Crystal & System & Functional & Remark & Result \\
\hline
V_O + 2 F near the amorphous SiO2/amorphous InGaZnO4 interface, model 2 & 3.2 Å into the a-InGaZnO4 from interface 1 & r2SCAN meta-GGA & one site in one model; a nearby site is lower; a lower state of another sort isn't counted; a lower structure may be missing; includes a wider rearrangement of the stack; not checked against measurements & reaction energy for defect passivation using F2 molecules as source or sink of atoms, Fermi level at the middle of the amorphous InGaZnO4 band gap (exothermic negative) -7.20 eV; ΔE_rxn for passivation from 2 HF releasing H2 (exothermic negative), at mid-gap EF of amorphous InGaZnO4 -1.57 eV \\
regular C-C bond with added F near the interface of SiO2 on the polar faces of 4H-SiC (model 4) & distance from interface 1 1.1 Å, within 4H-SiC, (0001) Si-face in contact with SiO2 & HISS & one site in one model; the passivant doesn't stay bonded at the defect; not checked against measurements & energy of the passivation reaction with atoms taken from or returned to F2 molecules, for a Fermi level in the middle of the 4H-SiC band gap (negative when exothermic) -1.92 eV; passivation reaction energy (negative if exothermic) from HF, releasing 1/2 H2 (Fermi level at mid-gap of 4H-SiC) 1.12 eV \\